Within r²SCAN + defect scattering theory, Co on Ni's site near Ni on Si's site in NiSi2 in Fm-3m (remark: not checked against measurements; the real crystal may never be dilute in its defects; probably only metastable against splitting into two defects) is found to have a residual resistivity per atomic percent in the dilute limit of 19.3 μΩ cm per at.%.
Within LAK + defect scattering theory, S on Al's site near Al on Ru's site in Al1 Ru1 in Pm-3m, cubic (remark: not checked against measurements) is found to have a residual resistivity per atomic percent in the dilute limit of 10.9 μΩ cm per at.%.
Within r²SCAN + defect scattering theory, a vacant aluminum site paired with an interstitial nitrogen atom in Al2 Y1 in Fd-3m, cubic (remark: not checked against measurements) is found to have a residual resistivity per atomic percent in the dilute limit of 54.7 μΩ cm per at.%.
A vacant aluminum site paired with an interstitial carbon atom in Al1 Cu3 in Pmmn, orthorhombic (with b the longer of the a and b axes) was studied in LAK + defect scattering theory (remark: not checked against measurements; only metastable, as the same atoms are lower as a pair; another form has nearly the same energy), where its orientationally averaged specific residual resistivity (dilute limit) equals 12.6 μΩ cm per at.%.
A vacant aluminum site paired with an interstitial oxygen atom in Al6 Re1 in Cmcm, orthorhombic (V_Al on Wyckoff 8f) was studied in RPBE + defect scattering theory (remark: not checked against measurements; only the initial slope, as a whole at.% may add far less; only metastable, as the same atoms are lower as a pair), where its orientationally averaged specific residual resistivity (dilute limit) equals 67.5 μΩ cm per at.%.
Within RPBE + defect scattering theory, an added S atom in Co1 Si2 in Fm-3m, cubic (Co-site kick-out, with the displaced Co kept in the cell) (remark: not checked against measurements; less reliable, as a host atom has left its site; probably only metastable against splitting into two defects) is found to have a residual resistivity per atomic percent in the dilute limit of 21.4 μΩ cm per at.%.